compound; symmetry; system; method; density of states within about 0.4 eV of the Fermi energy [states/eV per atom]
Y8GaAl2; P-1, triclinic; neutral native gallium interstitial, 33-atom cell; DFT (PBEsol); 1.008
Nb2V3Rh; P63/mmc, hexagonal; molybdenum-for-vanadium substitution, 16.7% Mo; DFT (r2SCAN); 0.995